{"formula": "BCoMn", "sg": "Pnma", "case": "(111) surface", "xc": "r2SCAN", "surface energy per unit area [J/m²]": 2.7}
{"formula": "Mn11Nb4V3", "sg": "P-3m1", "case": "(10-13) surface", "xc": "r2SCAN", "surface energy per unit area [J/m²]": 2.4}
{"formula": "BeC2CaO6", "sg": "Pc", "case": "(102) surface", "xc": "r2SCAN", "remark": "may be polar", "surface energy per unit area [J/m²]": 0.8}
{"formula": "Fe2W", "sg": "P63/mmc", "case": "(21-30) surface", "xc": "r2SCAN", "surface energy per unit area [J/m²]": 3.0}
{"formula": "AlOsReTa", "sg": "F-43m", "case": "(221) surface", "xc": "r2SCAN", "surface energy per unit area [J/m²]": 3.3}
{"formula": "Nb8Mn12Be3Al", "sg": "P2/m", "case": "(201) surface", "xc": "r2SCAN", "surface energy per unit area [J/m²]": 2.5}
{"formula": "CuMnP", "sg": "P-62m", "case": "(11-21) surface", "xc": "r2SCAN", "surface energy per unit area [J/m²]": 0.9}
{"formula": "AlCr2Ru3", "sg": "P-3m1", "case": "(11-20) surface", "xc": "r2SCAN", "surface energy per unit area [J/m²]": 2.5}
{"formula": "Al3Ca2Mn", "sg": "C2", "case": "(11-1) surface", "xc": "r2SCAN", "surface energy per unit area [J/m²]": 1.1}
{"formula": "Bi2Mg8Te5", "sg": "I-4m2", "case": "(101) surface", "xc": "r2SCAN+rVV10", "surface energy per unit area [J/m²]": 0.5}
{"formula": "L10 FePd", "sg": "P4/mmm", "case": "(100) surface", "xc": "r2SCAN", "surface energy per unit area [J/m²]": 1.9}
{"formula": "LaNb2O6", "sg": "Pnma", "case": "(101) surface", "xc": "r2SCAN", "surface energy per unit area [J/m²]": 1.1}
{"formula": "H18Li4Mn3W2", "sg": "Imm2", "case": "(101) surface, spin polarisation off", "xc": "r2SCAN", "surface energy per unit area [J/m²]": 0.6}
{"formula": "As8Ga6GeHg", "sg": "F-43m", "case": "(110) surface", "xc": "r2SCAN", "surface energy per unit area [J/m²]": 0.6}
{"formula": "SiS2", "sg": "P21/c", "case": "(100) surface", "xc": "r2SCAN+rVV10", "surface energy per unit area [J/m²]": 0.1}
{"formula": "MnNiZr", "sg": "Amm2", "case": "(213) surface", "xc": "r2SCAN", "surface energy per unit area [J/m²]": 2.0}
{"formula": "P2S6Ti", "sg": "Fdd2", "case": "(010) surface", "xc": "r2SCAN", "surface energy per unit area [J/m²]": 0.2}
{"formula": "CCsN", "sg": "R3m", "case": "(01-12) surface", "xc": "r2SCAN", "surface energy per unit area [J/m²]": 0.1}
{"formula": "In2Se4TeTl4", "sg": "Cmc21", "case": "(100) surface", "xc": "r2SCAN+rVV10", "surface energy per unit area [J/m²]": 0.3}
{"formula": "HfMn3Co3Ru", "sg": "R-3m", "case": "(11-20) surface", "xc": "r2SCAN", "surface energy per unit area [J/m²]": 2.2}
{"formula": "BeMoN2", "sg": "R3m", "case": "(01-15) surface", "xc": "r2SCAN", "remark": "may be polar", "surface energy per unit area [J/m²]": 2.8}
{"formula": "FeInO3", "sg": "Pna21", "case": "(011) surface", "xc": "r2SCAN", "remark": "may be polar", "surface energy per unit area [J/m²]": 1.1}
{"formula": "AlGaLa", "sg": "P-6m2", "case": "(10-12) surface", "xc": "r2SCAN", "surface energy per unit area [J/m²]": 1.2}
{"formula": "Zn4CoMnGe3Te9", "sg": "Cm", "case": "(10-1) surface", "xc": "r2SCAN", "surface energy per unit area [J/m²]": 0.3}
{"formula": "Ge3Mn5", "sg": "P63/mcm", "case": "(0001) surface", "xc": "r2SCAN", "surface energy per unit area [J/m²]": 1.1}
{"formula": "Ag2(NO3)F", "sg": "P-6m2", "case": "(30-31) surface", "xc": "r2SCAN", "remark": "perhaps lowered by a distortion", "surface energy per unit area [J/m²]": 0.1}
{"formula": "Li3N2Ti", "sg": "Ia-3", "case": "(111) surface", "xc": "r2SCAN", "surface energy per unit area [J/m²]": 0.5}
{"formula": "HfZn3", "sg": "P63/mmc", "case": "(11-20) surface", "xc": "r2SCAN", "surface energy per unit area [J/m²]": 1.5}
{"formula": "GeO4Pd", "sg": "P21/c", "case": "(10-1) surface", "xc": "r2SCAN", "surface energy per unit area [J/m²]": 1.5}
{"formula": "BeC4V4", "sg": "I4/m", "case": "(110) surface", "xc": "PBEsol", "surface energy per unit area [J/m²]": 1.9}
{"formula": "B2Fe5Si", "sg": "I4/mcm", "case": "(114) surface", "xc": "PBEsol", "surface energy per unit area [J/m²]": 2.8}
{"formula": "(NH4)5KTa6Cl20", "sg": "Cm", "case": "(001) surface", "xc": "r2SCAN", "remark": "may be polar", "surface energy per unit area [J/m²]": 0.2}